* AlF2I(ads) on CoAl(110) with Al/Co termination: rev-vdW-DF2 (remark: a pose with a barely broken bond is lower; some starts fell apart, so it may be short-lived) nearest surface Co distance from adsorbate Al 2.34 Å, shortest adsorbate-surface Al-Al bond length 2.81 Å, nearest surface Al distance from adsorbate F 1.95 Å, intra-adsorbate Al–F bond length 1.81 Å, intra-adsorbate Al–I bond length 2.50 Å
* Al(CH3)2 adsorbate on Co(0001): rev-vdW-DF2 nearest surface Co distance from adsorbate Al 2.47 Å, nearest surface Co distance from adsorbate C 2.35 Å, maximum Al–C bond distance in the adsorbate 2.06 Å, maximum C–H bond distance in the adsorbate 1.11 Å